compound  symmetry  functional  remark  result
NaCa2LaFe2O6(TeO3)  P21  r2SCAN  -  maximum local magnetic moment 3.71 μ_B; saturation magnetic polarisation Js 0.00 T; energy advantage of parallel spin alignment over the best alternative arrangement -277 meV per magnetic atom
Ti₄NiAg₄  I4/mmm, No. 139  r2SCAN  the magnetic order is undecided  maximum local magnetic moment 0.29 μ_B; saturation magnetic polarisation Js 0.00 T; magnitude of the spin polarisation P at the Fermi energy 0.00 %; energy advantage of parallel spin alignment over the best alternative arrangement -2 meV per magnetic atom
NaGdGe₂₈Te₆Se₂₄  P1, No. 1  r2SCAN  the magnetic order is undecided  maximum local magnetic moment 7.00 μ_B; saturation magnetic polarisation Js 0.05 T; energy advantage of parallel spin alignment over the best alternative arrangement 0.0 meV per magnetic atom
V2S3  P6322  r2SCAN  -  maximum local magnetic moment 1.77 μ_B; saturation magnetic polarisation Js 0.14 T; energy advantage of parallel spin alignment over the best alternative arrangement 3.3 meV per magnetic atom
manganese(II) hexafluoroarsenate (Mn(AsF₆)₂)  R3̄, No. 148  r2SCAN+U+rVV10  the magnetic order is undecided  maximum local magnetic moment 4.29 μ_B; saturation magnetic polarisation Js 0.00 T; energy advantage of parallel spin alignment over the best alternative arrangement -1 meV per magnetic atom
Fe(NO₃)F  Pna2₁, No. 33  r2SCAN+U+rVV10  -  maximum local magnetic moment 3.35 μ_B; saturation magnetic polarisation Js 0.00 T; energy advantage of parallel spin alignment over the best alternative arrangement -23.7 meV per magnetic atom
PaPdIn₅  P4/mmm, No. 123  r2SCAN  -  maximum local magnetic moment 0.97 μ_B; saturation magnetic polarisation Js 0.00 T; magnitude of the spin polarisation P at the Fermi energy 0.00 %; energy advantage of parallel spin alignment over the best alternative arrangement -38 meV per magnetic atom
CaLaFeTaO₆  Pc, No. 7  r2SCAN+U  -  maximum local magnetic moment 3.45 μ_B; saturation magnetic polarisation Js 0.00 T; energy advantage of parallel spin alignment over the best alternative arrangement -5 meV per magnetic atom